Simulation summary

Crystal; Space group; Functional; Incompressibility [GPa]
ZrHSe; P-6m2; r²SCAN+rVV10; 122